Compound & Symmetry & Theory & Result \\
\hline
B2Li2O5Zn & P1, No. 1 & DFT-HSE06 & energy of formation -2.27 eV per atom \\
LaReO$_4$(SO$_4$) & I$\bar{4}$m2 & DFT-r2SCAN & net moment 0.00 μB per atom \\
HgIBr & Cmc2$_1$ & optB86b-vdW & net moment 0.00 μB per atom \\
Li$_2$MgSiO$_4$ & I$\bar{4}$2m & DFT-r2SCAN & static permittivity 5.6 \\